Simulation summary

ordered ZnS0.5Se0.5 (space group P3m1) | SevenNet-l3i5 (machine-learned potential) | cell volume per atom: 21.9 Å^3/atom
CaMg4Y (space group P-6m2), +0.8% biaxial strain in the (0001) plane | PET-OMat-S (machine-learned potential) | total energy per atom referenced to zero strain: 0.773 meV atom⁻¹ | average in-plane stress (tensile positive): 0.567 GPa
ordered Zr0.5Ti0.5O2 (space group Cmmm), +2.4% biaxial strain in the (001) plane | rigid-ion Morse (force field) | total energy per atom referenced to zero strain: 18.48 meV atom⁻¹ | average in-plane stress (tensile positive): 10.26 GPa
MoSSe (space group P-6m2), -1.5% uniaxial strain along [11-20] | GFN1-xTB (tight binding) | cell volume per atom: 18.8 Å^3/atom
CoCuCr4O8 (space group F-43m) | MACE-MPA-0 (machine-learned potential) (remark: not the ground state) | bulk modulus K: 150 GPa
Ca4CI4 (space group I4/mmm) | r²SCAN | lattice constant a: 5.422 angstrom | unit-cell edge length c: 18.26 angstrom | mass density: 4.205 g/cm3 | average nearest-neighbor distance: 2.945 angstrom
Sr2ZrNbO6 (space group P4/mmm) | MACE-MPA-0 (machine-learned potential) | cell volume per atom: 14.2 Å^3/atom
ordered Ta0.5Nb0.5Co2 (space group F-43m), no spin | rSCAN | DOS within ~0.2 eV of EF: 1.428 states/eV per atom
wurtzite ZnO (space group P6_3mc), -2.4% biaxial strain in the (0001) plane | PBEsol | lattice constant a: 3.152 angstrom | unit-cell edge length c: 5.338 angstrom | mass density: 5.883 g/cm3 | average nearest-neighbor distance: 1.954 angstrom | shortest O–neighbor distance in the first coordination shell: 1.954 angstrom | distance from oxygen to the furthest atom in its first coordination sphere: 1.957 angstrom [experiment: unstrained ZnO (wurtzite, P63mc): a = 3.249, c = 5.207 Å (300 K); unstrained ZnO (zincite, P63mc): density 5.6 g/cm³]
Zn2SeTe (space group Pmn21) | SevenNet-0 (machine-learned potential) | shear modulus (VRH average): 16.26 GPa | polycrystalline Young's modulus (Hill): 43.80 GPa | Poisson's ratio from the Hill-averaged bulk and shear moduli: 0.347 | longitudinal acoustic velocity (polycrystalline average): 3.627 km s⁻¹ | polycrystalline transverse sound velocity: 1.755 km s⁻¹ | Debye characteristic temperature from elastic data: 196.9 K
ordered Ga0.5Al0.5N (space group R3m) | PBE0@PBE | calculated electronic band gap: 4.44 eV
Sn3Ge8C (space group Pm) | GFN1-xTB (tight binding) | cell volume per atom: 22.9 Å^3/atom